Computed values

[r2SCAN+rVV10] (2×2)-O/Ru(0001) (0.25 ML, hcp hollow), Sn atom (in C6H18N3Sn; bonded to 3 N, and to 2 Ru of the surface) of reacted Sn(NMe2)4 (split into C6H18N3Sn (on Ru) and C2H6N (on Ru)), coverage 0.99 per nm² (remark: other products may be lower): minimum Sn–N bond length = 2.06 Å, largest bonded Sn–N distance = 2.24 Å, distance from Sn to the nearest surface Ru atom = 2.70 Å, Sn-Ru bond length to surface (max) = 2.89 Å, height relative to the topmost heavy atom of the surface before adsorption = 1.3 Å
[r2SCAN+rVV10] hydroxylated monoclinic HfO2 (-111) facet with 2.3 terminal OH and 2.3 μ-OH groups per nm², Sn atom (in C8H25N4Sn; bonded to 4 N, and to 2 O of the surface) of reacted Sn(NMe2)4 (turned into C8H25N4Sn (with H from the slab, on Hf and O)), coverage 0.76 per nm² (remark: other products may be lower): minimum Sn–N bond length = 2.07 Å, largest bonded Sn–N distance = 2.47 Å, distance from Sn to the nearest surface O atom = 2.10 Å, Sn-O bond length to surface (max) = 2.23 Å, height relative to the topmost heavy atom of the surface before adsorption = 1.1 Å